Simulation summary

body-centered cubic V was studied in HISS, where its DOS near EF (about ±0.4 eV) equals 1.234 states/eV per atom.
Within PBEsol+U, a neutral magnesium-site vacancy (6-fold site) in CuMg₂TeO₆ in P1 (30 atoms per supercell) (remark: doubtful) is found to have a net magnetic moment of the simulation cell (spin only) of 2.998 μ_B.
Zn₅S₂SeTe₂ in Cm was studied in r2SCAN+rVV10, where its E_f equals -0.75 eV per atom.
Within BLYP, SnNiBaGe₂ in Fmm2 is found to have a calculated band gap of 0.00 eV.